First-principles data

a-Si<sub>2</sub>N<sub>2</sub>O slab carrying 1.7 NH<sub>2</sub>, 3.4 OH and 3.4 NH per nm² of surface, etch step (*NH)(*O)SiF2 + HF(g) + H2O(g) → (*O)SiF3···*NH2 + H2O(g) (HF adding across the Si-N back bond, with H2O as the proton's relay; once the site has reacted with 1 HF), at the Si that starts bonded to F at 1.58, F at 1.60, O at 1.62 and N at 1.68 Å, 1.18 nm² cell / HSE06-D3(BJ)//r²SCAN+rVV10 (remark: its edge-sharing tetrahedra may be unusually reactive; one patch of a glass that a learned potential made; one site of one small amorphous model; other bonds change too; the surface is metastable, as it has a lower form) / theoretical gap of the thin slab with its surface states (after the step, with any gaseous product gone) 5.29 eV / highest occupied level of the slab (after the step, with any gaseous product gone, relative to vacuum) -6.75 eV / lowest unoccupied level of the slab (after the step, with any gaseous product gone, relative to vacuum) -1.47 eV
bare β-Si3N4(0001), reaction GaMe3 → GaMe2* + Me* (dissociative adsorption), 1.50 nm² cell / HSE06-D3(BJ)//r²SCAN+rVV10 / theoretical gap of the thin slab with its surface states (before the step) 3.77 eV / highest occupied level of the slab (before the step, relative to vacuum) -6.76 eV / lowest unoccupied level of the slab (before the step, relative to vacuum) -2.99 eV / theoretical gap of the thin slab with its surface states (with the products adsorbed) 3.69 eV